First-principles data

Compound, Space group, System, Method, Remark, Result, experiment
CaH2O2, #164, "P atom occupying an O lattice site (P_O), sublattice concentration 1/12", PBE0, -, computed largest energy gap near the Fermi level 2.441 eV; computed gap between the highest occupied and lowest unoccupied levels 1.766 eV; total magnetic moment per cell 1 μB; largest local magnetic moment (spin contribution) 0.079 μB, -
ZnSnN2, #160, -, PBE0, -, computed largest energy gap near the Fermi level 0.743 eV; computed gap between the highest occupied and lowest unoccupied levels 0.743 eV, -
SiO2, #1, -, WC, -, computed largest energy gap near the Fermi level 6.140 eV; computed gap between the highest occupied and lowest unoccupied levels 6.140 eV, "SiO2 (amorphous, fused silica): band gap = 9.0 eV (298 K)"
2H-WSe2, P63/mmc, "As substituting for Se, 1 in 16", rVV10, -, computed largest energy gap near the Fermi level 0.746 eV; computed gap between the highest occupied and lowest unoccupied levels 0.000 eV, WSe2 (P63/mmc): band gap = 1.2 eV (n-type)
Sc2InAl2N5, R-3m, -, DFT-PBEsol, -, computed largest energy gap near the Fermi level 0.810 eV; computed gap between the highest occupied and lowest unoccupied levels 0.810 eV, -
NaI, Fm-3m, -, optB86b-vdW, -, computed largest energy gap near the Fermi level 3.736 eV; computed gap between the highest occupied and lowest unoccupied levels 3.736 eV, band gap = 5.9 eV
GaS, -, ultrathin sheet, HSE06+D3(BJ), -, computed largest energy gap near the Fermi level 3.329 eV; computed gap between the highest occupied and lowest unoccupied levels 3.329 eV, -
PbSi2N4, I-42d, -, DFT (LDA), doubtful, computed largest energy gap near the Fermi level 0.864 eV, -
LaAs3O9, #20, "neutral vacant O site (Va_O) (site 1 of 5), 26 atoms per supercell", HSE06@PBE, -, computed largest energy gap near the Fermi level 3.704 eV; computed gap between the highest occupied and lowest unoccupied levels 3.704 eV, -
Sn2GeSiO8, #82, "neutral Si-on-Sn antisite defect (Si_Sn) (4-fold site), 24 atoms per supercell", SCAN, -, computed largest energy gap near the Fermi level 1.802 eV; computed gap between the highest occupied and lowest unoccupied levels 1.802 eV, -
TaNbO5, P2/m, "N substituting for O (next to 2 Nb), 1 in 20", DFT-r2SCAN, -, computed largest energy gap near the Fermi level 1.463 eV; computed gap between the highest occupied and lowest unoccupied levels 1.463 eV, -
Cd2TiSnO6, #146, "neutral vacant Cd site (Va_Cd) (site 1 of 2), 40 atoms per supercell", DFT-r2SCAN, -, computed largest energy gap near the Fermi level 2.621 eV; computed gap between the highest occupied and lowest unoccupied levels 0.105 eV, -
Ga4Se3S, #156, "Hg atom occupying a Ga lattice site (Hg_Ga) (site 2 of 8), 12.5% Hg substitution", r²SCAN+D3(BJ), "doubtful: the cells may be in different spin or electronic states, so their differences needn't come from the stated change", computed largest energy gap near the Fermi level 0.574 eV, -
β-Si3N4, -, "neutral vacant Si site (Va_Si), 28 atoms per supercell", revTPSS, -, computed largest energy gap near the Fermi level 3.209 eV; computed gap between the highest occupied and lowest unoccupied levels 0.000 eV, undoped Si3N4 (amorphous): band gap = 5.0 eV (298 K)
Si, P-1, -, SCAN, -, computed largest energy gap near the Fermi level 0.489 eV; computed gap between the highest occupied and lowest unoccupied levels 0.489 eV, Si (phase not stated): band gap = 1.17 eV (near 0 K)
InGaMgO4, #160, "Pb atom occupying an In lattice site (Pb_In), sublattice concentration 1/4", DFT-r2SCAN, doubtful, computed largest energy gap near the Fermi level 1.490 eV, -